Task: estimate the DFT (r2SCAN) result for TiRuIrAl intermetallic [Pmma].
Answer: magnetization M 0.0 μB per atom

Task: estimate the r2SCAN+rVV10 result for Nb3VO6(SO4)4 [P2].
Answer: magnetization M 0.0 μB per atom

Q: What does DFT (r2SCAN) give for the niobium tin carbide Nb9Sn4C6 [R-3m]?
A: The density is 8.20 g/cm^3, the signed distance to the hull of all other phases (positive above) is 56 meV per atom, the cohesive energy of the solid is 6.62 eV/atom and the electronic DOS g(EF) is 0.47 per eV per atom.

Q: What does r2SCAN with spin-orbit coupling give for KLiAgAsSe2S2 [C2]?
A: The r2SCAN spin splitting at the valence band maximum is 6 meV, the r2SCAN k-linear spin-splitting coefficient at the VBM is 0.16 eV Å, the r2SCAN Rashba fraction of the VBM spin texture is 11 %, the uniaxial share of the spin texture around the valence band maximum, calculated with r2SCAN is 97 % and the overall single-axis fraction of the VBM spin texture (r2SCAN) is 97 %.

Q: What does r2SCAN+rVV10 give for Ba3Ag4Bi4 intermetallic [Immm]?
A: The shear modulus is 27 GPa and the elastic modulus (E) is 69 GPa.

Task: estimate the r2SCAN+rVV10 result for Bi3O2Se3 [I4/mmm].
Answer: vacuum potential step across an isolated monolayer 0.00 eV

Task: estimate the DFT (r2SCAN) result for the (010) surface of La2TiN3 [C2/c].
Answer: vacuum work function 2.3 eV

Task: estimate the DFT-PBEsol result for Y2NiCu3 [P21/m].
Answer: atomic volume 17 Å³ per atom

Q: What does r2SCAN+U give for the silver iron oxide AgFeO3 [Cmcm]?
A: The atomic volume is 12 Å³ per atom.

Q: What does DFT (r2SCAN) give for LiSbO3 [Pnna]?
A: The energy gain upon hole self-trapping is 0.62 eV and the STH level depth is 1.88 eV.

Task: estimate the r2SCAN+rVV10 result for CuCd3 [P63/mmc].
Answer: atomic volume 18 Å³ per atom

Task: estimate the G0W0@r2SCAN result for SnTeO4F2 [P21/c].
Answer: theoretical QP gap at the G0W0 level 3.29 eV

Q: What does DFT (r2SCAN) give for a (001) slab of potassium iridium silicide KIr2Si2 [I4/mmm] (slab: large)?
A: The r2SCAN Ead(CO) is -0.40 eV.

Q: What does DFT (r2SCAN) give for Cr31Rh5Al4 intermetallic [P4/mmm]?
A: The largest atomic magnetic moment is 2.73 Bohr magnetons, the saturation magnetic polarisation Js is 0.08 T and the absolute DOS spin polarization at EF is 29 %.

Q: What does DFT (r2SCAN) give for Tm3Ni6Zn2 intermetallic [Im-3m] (without spin polarization)?
A: The formation energy is -0.5 eV/atom.

Task: estimate the DFT-PBEsol result for the barium niobium oxide Ba2Nb2O7 [Cmc21].
Answer: magnetization M 0.0 μB per atom